Simulation summary

MnSi2 (space group Fm-3m); LDA; density of states within about 0.2 eV of the Fermi level 1.076 states/eV per atom; mean Fermi velocity 3.458 10⁵ m/s; largest spin moment on one atom 0.000 μB
Al2TeS (space group Fmmm); rev-vdW-DF2; density of states within about 0.2 eV of the Fermi level 0.107 states/eV per atom
Fe2RhCo (space group P4/mmm), shear strain of +3.38% between the [100] and [001] directions; r²SCAN; density of states within about 0.2 eV of the Fermi level 0.472 states/eV per atom; mean Fermi velocity 4.206 10⁵ m/s; spin polarisation near the Fermi level -48.31 %; largest spin moment on one atom 3.333 μB
FeMn2CSn (space group P4/mmm); PBEsol; density of states within about 0.2 eV of the Fermi level 0.901 states/eV per atom; spin polarisation near the Fermi level -12.82 %; largest spin moment on one atom 1.282 μB
Sc2AgCu (space group P4mm), keeping the Ti2AgCu lattice; PBEsol; density of states within about 0.2 eV of the Fermi level 0.949 states/eV per atom; mean Fermi velocity 1.717 10⁵ m/s
WMoN2 (space group Pmm2), under biaxial strain of +3% in the (001) plane, other dimensions fixed; PBE; density of states within about 0.2 eV of the Fermi level 0.563 states/eV per atom; mean Fermi velocity 4.941 10⁵ m/s; energy relative to the unstrained cell 47.56 meV/atom; mean in-plane stress, positive in tension 22.87 GPa
hexagonal VB2, -1.6% [1-100] uniaxial strain; PBE; density of states within about 0.2 eV of the Fermi level 0.415 states/eV per atom; mean Fermi velocity 4.807 10⁵ m/s; energy relative to the unstrained cell 4.047 meV/atom; uniaxial stress, positive in tension -10.52 GPa
Ag (space group C2/m); AM05; density of states within about 0.2 eV of the Fermi level 0.274 states/eV per atom; mean Fermi velocity 13.85 10⁵ m/s